DFT results

compound & case & method & remark & adsorption energy (negative if bound) [eV] \\
\hline
adsorbed NH on TMS-capped α-cristobalite SiO$_{2}$(101), 2.4 O-TMS/nm² and 2.4 OH/nm² & molecular adsorbate, areal density 0.61 nm⁻² & RPBE-D3//r²SCAN+rVV10 & not checked against measurements; one of several forms of this termination; at best metastable, as a reacted form is lower in r2SCAN+rVV10 & -0.32 \\